crystal & symmetry & system & method & result \\
\hline
NiPd$_7$ & Fm$\bar{3}$m, cubic & Pt-for-Ni substitution, 1/4 substitution & DFT (LDA) & density of electronic states g(E) within roughly 0.4 eV on either side of the Fermi level 1.719 states/eV per atom; spin polarization ratio near the Fermi energy -16.53 %; largest single-site spin moment (m$_{max}$) 0.847 Bohr magnetons \\
TaHf$_2$Se$_6$ & C2/m, monoclinic & isolated sheet, 2 layers thick & rVV10 & calculated E$_{gap}$ 0.00 eV \\